DFT results

GdGeSbO$_6$ (P312)
functional: r²SCAN
electron density of states mass: 0.26 m_e
effective density of conduction states at 300 K: 3.3e+18 per cm³
distance to the next conduction band of its spin: 2.49 eV
distance to the conduction bottom of the other spin: 0.11 eV
hole mass: 4.3 m_e
hole density of states mass: 11 m_e

Ba4AgSb3O12 (Im-3m)
functional: r²SCAN
electron density of states mass: 0.26 m_e
effective density of conduction states at 300 K: 3.4e+18 per cm³
distance to the next conduction band: 3.73 eV
hole mass: 1.5 m_e
hole density of states mass: 2.3 m_e
effective density of valence states at 300 K: 8.6e+19 per cm³